Calculated properties

| formula | symmetry | case | method | remark | effective mass of electrons [m0] | lab value |
|---|---|---|---|---|---|---|
| Al3Ga5S2Se6 | P3m1 | - | PBE+D3(BJ) | - | 0.61 | - |
| BGa2P3 | P3m1 | - | LDA+SOC | - | 0.38 | - |
| Ba2CaWO6 | I4/m | +2.4% biaxial strain in the (110) plane, other dimensions held | DFT-PBEsol | doubtful | 0.84 | - |
| ordered W0.5Mo0.5O3 | - | sheet, +1.5% uniaxial strain along the shortest lattice vector, other dimensions fixed | revTPSS | - | 0.53 | - |
| GeO | Cmc2_1 | external pressure of 4 GPa | GLLB-SC | - | 0.35 | - |
| O4Sn3Zn | P4mm | - | PBE+D3(BJ) | - | 0.49 | - |
| CGeRb4S2Si2 | Cm | +1.6% strain applied along the [100] axis | PBEsol+D3(BJ) | - | 0.62 | - |
| anhydrite II (CaO4S) | - | - | DFT-PBEsol | - | 0.52 | - |
| ordered Ge0.25Si0.75O2 | C2 | -1.6% strain applied along the [010] axis | DFT-PBEsol | - | 0.60 | - |
| GeMgN2 | R3m | - | DFT-PBEsol | doubtful: the gap is so narrow that the bands may be inverted | 0.10 | - |
| ordered W0.5Mo0.5Se2 | - | sheet, under an in-plane biaxial strain of +1.6% | DFT-PBE | - | 0.40 | - |
| Cd2Mg2SeTe3 | C2 | (001) biaxial strain, ε = -1.5% | DFT-PBEsol | - | 0.13 | - |
| AsNb2O10Ta | P-4 | keeping the TaNb2VO10 lattice | DFT-PBE | - | 0.54 | - |
| ordered Ge0.5Si0.5O2 | Cmmm | - | PW91 | - | 0.35 | - |
| monoclinic LiYO2 | P21/c | +2.4% biaxial strain in the (001) plane, other dimensions held | DFT-PBE | - | 0.47 | - |
| NbO10TaV2 | Pm | (100) biaxial strain, ε = +1% | DFT-PBE | - | 1.28 | - |
| ordered Mg0.5Zn0.5O | Pm | - | DFT-PBE | - | 0.26 | - |
| Ga3PAs2 | I-4m2 | on the lattice of Al3PAs2 | LAK | - | 0.09 | - |
| Ga5P4As | I-4 | - | PBE+D3 | - | 0.09 | - |
| Ga4Al2P3Sb3 | P-4m2 | on the lattice of Ga4Al2P3As3 | DFT-PBE | - | 0.15 | - |
| NaI | Fm-3m | -4.5% uniaxial strain along [111] | PBE+D3 | - | 0.27 | - |
| B6NP5 | Cm | - | r²SCAN+rVV10 | doubtful | 0.38 | - |
| In8Te4Se3S | - | sheet, +3% biaxial strain in its plane | DFT-PBEsol | - | 0.18 | - |
| CdHg2Zn2S5 | Imm2 | -1.5% biaxial strain in the (010) plane | PBE+D3(BJ) | - | 0.09 | - |
| GeO2 | C2/c | - | DFT-PBEsol | - | 0.47 | - |
| BaHf2O6Sr | P4/mmm | shear strain of +1.2% between the [110] and [001] directions | DFT-PBEsol | doubtful: the result may have an error that comes from the set-up or the analysis | 0.47 | - |
| ordered WSe1.5S0.5 | - | sheet, under an in-plane biaxial strain of +1.2% | DFT-PBEsol | - | 0.32 | - |
| B1 IRb | - | - | RPBE | - | 0.39 | electron mass = 0.72 m_e (polaron mass, cyclotron resonance) |
| AgCl6Cs2Ga | P-3m1 | +1.6% strain applied along the [0001] axis | PW91 | - | 0.75 | - |
| HgPbSe2 | - | sheet, under an in-plane biaxial strain of -0.75% | DFT-PBEsol | - | 0.06 | - |
| ordered GaP0.5As0.5 | P3m1 | keeping the Al2PAs lattice | GLLB-SC | - | 0.17 | - |
| ordered Sn0.5Ge0.5S | Cm | - | rSCAN | doubtful: it relaxed to a cell whose proportions differ from the given one's by over 8% | 0.25 | - |